First-principles data

* amorphous HfO₂ film surface with an areal OH density of 6.7/nm², reaction Ru(dmbd)(CO)3 → Ru(dmbd)(CO)2* + CO (Ru(dmbd)(CO)3 = tricarbonyl(2,3-dimethylbutadiene)ruthenium), 1.19 nm² of surface per supercell: rev-vdW-DF2//r2SCAN+rVV10 (remark: r2SCAN+rVV10 missed its lab check on barriers; one patch of a glass that a learned potential made; other bonds change too; the saddle may be that of another motion) activation barrier from the adsorbed state 1.79 eV, apparent barrier (transition state vs. separated reactants) 0.93 eV
* Si₀.₅Ge₀.₅(100) 2×1 with a single F bonded to each dimer atom, etch step (*Si)2GeF2 + F(g) → (*Si)GeF3 + *Si• (F• breaking the Ge-Si back bond, from the Ge side; once the site has reacted with 1 F2), initial bond lengths at one Ge site: Ge–F 1.72 and 1.77 Å, Ge–Si 2.39 and 2.40 Å, cell area 1.22 nm²: HSE06-D3(BJ)//r2SCAN+rVV10 (remark: this method missed its lab check on barriers; a barrierless path may exist; a lower path may exist; its electronic state is in doubt; one random arrangement of the alloy; semilocal DFT tends to lower or remove radicals' barriers; the etchant has already bound at the start; the path was followed in a higher electronic state; the saddle may be that of another motion) forward activation energy, relative to the initial state (IS) 0.53 eV, energy of the transition state relative to the isolated reactants -1.84 eV
* Si(100)-(2×1) slab fully H-capped at the dimers, one H per dimer atom, etch step (*Ge)(*Si)(*SiH)SiF + HF(g) → (*Si)(*SiH)SiF2 + *GeH (HF breaking the Si-Ge back bond; Ge in place of one of the site's Si neighbours), periodic surface cell, 1.18 nm² in area: ωB97M-V//r2SCAN+rVV10 with a CCSD(T) cluster correction (remark: r2SCAN+rVV10 missed its lab check on barriers) activation energy from the adsorbed state 1.79 eV, energy of the transition state relative to the isolated reactants 1.46 eV, reverse barrier 2.07 eV
* OH-terminated α-quartz SiO₂(0001) (9.7 geminal silanols/nm²), etch step (*O)2Si(OH)2 + HBr(g) → (*O)2SiBr(OH) + H2O(g) (HBr replacing OH), periodic surface cell, 1.44 nm² in area: RPBE//r2SCAN+rVV10 (remark: r2SCAN+rVV10 missed its lab check on barriers) activation energy from the adsorbed state 1.18 eV, energy of the transition state relative to the isolated reactants 1.28 eV, reverse activation energy from the adsorbed products 0.55 eV, max_(i<j) (E_j − E_i) along the reaction path, including desorption 1.28 eV
* amorphous Si3N4 with 4.3 NH2 and 4.3 NH per nm², reaction RuO4 → RuO4* (in which the surface's Si-N bond parts) at a full inhibitor layer of butylamine (bound by BuNH2 → C4H11N*; 1.7 per nm²), less one molecule per cell,, 1.16 nm² cell: HSE06-D3(BJ)//r2SCAN+rVV10 (remark: not checked against measurements; a lower path may exist; from a constrained structure, not a true saddle; its edge-sharing tetrahedra may be unusually reactive; one patch of a glass that a learned potential made; the adsorbed precursor is ionized, so this holds only at about one per cell; the slab has a lower form) activation barrier from the adsorbed state 1.73 eV
* otherwise H-covered Ge(001)-2×1 under −3.0% in-plane strain, reaction Cl* + H* → HCl(g) (recombinative desorption) at neighbouring atoms of two dimers in one row (Ge-Cl and Ge-H), slab model with a 2.41 nm² lateral cell: HSE06-D3(BJ)//r2SCAN+rVV10 (remark: r2SCAN+rVV10 missed its lab check on barriers; a lower path may exist; the saddle may be that of another motion) activation energy 2.01 eV, reverse activation energy from the adsorbed products 0.01 eV, ΔE‡_overall, largest rise from any state to a subsequent one, desorption step included 2.35 eV
* clean Cu(111) surface, reaction OctSH → SH* + C8H17* (OctSH = 1-octanethiol), 1.48 nm² of surface per supercell: rev-vdW-DF2//r2SCAN+rVV10 (remark: r2SCAN+rVV10 missed its lab check on barriers) activation barrier from the adsorbed state 1.10 eV, apparent barrier (transition state vs. separated reactants) -0.19 eV
* clean Si(001)-(2×1) surface with a nearby As atom in the nearest equivalent top site without a bond to the reaction site, reaction Si2H6(g) → Si2H5* + H* (dissociative adsorption) at the two atoms of one dimer (bare Si and bare Si), slab model with a 2.36 nm² lateral cell: r2SCAN+rVV10 (remark: this method missed its lab check on barriers) activation energy from the adsorbed state 0.18 eV, apparent activation energy (TS relative to the separated reactants) -0.42 eV, reverse barrier 2.19 eV, energetic span δE, max(E_j − E_i) with state j after state i 0.18 eV
* amorphous Al₂O₃ film surface with an areal OH density of 7.2/nm², reaction OH* + phenol → OPh* + H2O, 1.11 nm² of surface per supercell: ωB97M-V//r2SCAN+rVV10 (remark: r2SCAN+rVV10 missed its lab check on barriers; includes a surface proton's move; one patch of a glass that a learned potential made; the slab has a lower form) activation barrier from the adsorbed state 0.87 eV
* clean AlN(11-20) surface, reaction NH3(g) → NH2* + H* (dissociative adsorption; NH2 goes to the Al atom and H to the N atom) at two bonded surface atoms (bare Al and bare N), slab model with a 1.07 nm² lateral cell: r2SCAN+rVV10 (remark: this method missed its lab check on barriers) activation energy from the adsorbed state 1.29 eV, apparent activation energy (TS relative to the separated reactants) -0.70 eV, reverse barrier 0.91 eV